Simulation summary

Calculations on a Cl atom (in Cl5W; bonded to W; Cl-W 2.34 Å) of reacted WCl6 (split into Cl5W (on Hf and O) and Cl (on Hf)) on a-HfO₂ (6.7 OH/nm²) (0.84 nm⁻² coverage) with PBEsol ΔSCF on r2SCAN+rVV10 geometries (remark: not checked against measurements; one small patch, and a learned potential made the glass; other products may be lower; less sure, as electrons probably drifted into a level that the hole pulls down) yield a chemical shift ΔE_b of the chlorine 2p3/2 binding energy relative to chlorine bonded to tungsten in WCl₆ vapour of -2.38 eV.